Crystal  Symmetry  Case  Method  Remark  Energy relative to the unstrained cell [meV/atom]  Uniaxial stress, positive in tension [GPa]
In2PAs  R3m  +2% uniaxial strain along [11-20]  MACE-MPA-0 (machine-learned potential)  -  2.274  1.288
CrBiMoSb3  Pm  +2.4% [100] uniaxial strain, lateral dimensions fixed  PW91  doubtful  5.483  2.846